Calculations on ReCl5 + SiH4 → Re(SiH3)Cl4 + HCl (silylation, gas phase) with ωB97X-D3(BJ) yield a Re–Cl interatomic distance for the bond that reacts in the first reactant of 2.29 Å, a Mayer bond order of the first reactant's reacting rhenium–chlorine bond of 1.04, a first reactant's Hirshfeld charge on rhenium of 0.46 e, a reacting H-Si bond distance in reactant 2 of 1.48 Å and a second-reactant Mayer bond order for the H–Si bond that undergoes reaction of 0.96.

Calculations on the gas-phase formation of ReClF5 and SiCl3F from ReF6 and SiCl4 via ligand exchange with ωB97X-D3(BJ) yield a Re-Cl bond length in the first product (bond formed by the reaction) of 2.24 Å, a first-product Mayer bond order for the newly created Re–Cl bond of 1.22, a first product's Hirshfeld charge on rhenium of 0.84 e, a r_Si–F (new bond in product 2) of 1.58 Å, a Mayer bond order of the new Si-F bond in the second product of 1.18 and a Hirshfeld charge on Si in the second product of 0.42 e.